First-principles data

[r²SCAN+rVV10] La4Ni2GaSi3BrF (space group R3m): density = 5.78 g/cm³, energy above competing phases = 49 meV/atom, cohesive energy = 5.24 eV/atom, states at Fermi level = 0.38 per eV per atom
[DFT-r2SCAN] Ta₉In₃N₄ (space group P6₃/mcm, #193): density = 13.75 g/cm³, cohesive energy = 6.86 eV/atom, states at Fermi level = 0.26 per eV per atom
[DFT-r2SCAN] HfNbMoN3 (space group R3): density = 10.42 g/cm³, energy above competing phases = 56 meV/atom, cohesive energy = 6.71 eV/atom, states at Fermi level = 0.02 per eV per atom
[DFT-r2SCAN] GaAl₂N₃ (space group Cmc2₁, #36): density = 4.28 g/cm³, energy above competing phases = 1 meV/atom, cohesive energy = 5.37 eV/atom